Simulation summary

We ran r2SCAN+rVV10 on the etch step (*Si)2(*SiCl)SiCl → the surface without it + SiCl2(g) (SiCl2 leaving, with its neighbour's Cl) on mono-Cl-terminated Si(100)-(2×1) (one Cl bonded to each dimer atom) (1.18 nm² cell) and found that its ΔZPE‡ is -0.11 eV.